Crystal  Space group  Theory  Calculated band gap [eV]
Pd2PtAu8  C2/m  DFT (r2SCAN)  0.0